Calculated properties

At the r2SCAN level, the chalcopyrite GaAlAs2 (101) surface (terminated by a half-occupied layer of As, with Ga, As and Al beneath) shows a specific surface energy of 1.1 J/m2.

At the r2SCAN level, the LaY5S6 (10-1) surface (C2/m) (LaY5S6-terminated, with LaY5S6 beneath) shows a specific surface energy of 0.7 J/m2.

At the r2SCAN level, the Ba5Ag2 (100) surface (C2/c) (terminated by a half-occupied layer of Ba, with Ba and Ag beneath) shows a specific surface energy of 0.4 J/m2.

According to r2SCAN, the NdNiGa2 (131) surface (Cmmm) (Ni-terminated, with Ga beneath) has a specific surface energy of 1.3 J/m2.

At the r2SCAN level, a (01-12)-oriented surface of manganese carbodiimide (MnCN2) (R-3m) (N-terminated, with MnC beneath) shows a specific surface energy of 0.4 J/m2.

At the r2SCAN level, the NaAg3O2 (010) surface (Ibam) (terminated by a half-occupied layer of Ag, with O beneath) shows a specific surface energy of 0.7 J/m2.

At the r2SCAN level, the (100) surface of TaRuSb (F-43m) (ending in half a plane of Ru over TaSb) shows a specific surface energy of 2.3 J/m2.

According to r2SCAN+rVV10, the (10-2) surface of K2SnCl6 (P21/c) (ending in Cl over KCl) has a specific surface energy of 0.2 J/m2.

At the r2SCAN+rVV10 level, the C12H10Cl3N2Sb (1-11) surface (P-1) (terminated by H (out of CH2), with HCl, H, H, a half-occupied layer of C4H2, C2Cl, CH (out of CH2) and C beneath) shows a specific surface energy of 0.2 J/m2.

At the r2SCAN level, the Ag3Sn (101) surface (I4/mmm) (terminated by a half-occupied layer of Sn, with Ag beneath) shows a specific surface energy of 0.8 J/m2.

According to r2SCAN, the (100) surface of Tb2Rh3Sn5 (Cmc21) (ending in Tb2Rh3Sn5 over Tb2Rh3Sn5) has a specific surface energy of 1.2 J/m2.

According to r2SCAN, the Cr5Se8 (20-1) surface (C2/m) (terminated by a half-occupied layer of Cr, with 3 Se beneath) has a specific surface energy of 0.5 J/m2.

According to r2SCAN, the Ni3Sn-type La3Al (0001) surface (La3Al-terminated, with La3Al beneath) has a specific surface energy of 0.8 J/m2.

According to r2SCAN, the Cu2MgSiSe2S2 (100) surface (C2) (terminated by a half-occupied layer of Cu, with SeS beneath) has a specific surface energy of 0.4 J/m2.

At the r2SCAN level, the Zr3SiC (010) surface (Cmcm) (terminated by a half-occupied layer of Si, with 2 Zr beneath) shows a specific surface energy of 2.0 J/m2.

At the r2SCAN level, the L21 Ni2TaAl (111) surface (terminated by a half-occupied layer of Al, with Ni beneath) shows a specific surface energy of 2.3 J/m2.